Calculated properties

At the r2SCAN+rVV10 level, InAl<sub>4</sub>Sb<sub>5</sub> in Imm2, #44 shows an atomic volume of 30.2 A^3/atom.